Simulation summary

C2H14CuF8N2O4V2 (space group P-1) by r²SCAN+U+rVV10 -> NN H–O separation 0.98 Å, NN N–H separation 1.02 Å, NN H–C separation 1.09 Å, NN V–O separation 1.61 Å, NN H–F separation 1.70 Å, NN V–F separation 1.91 Å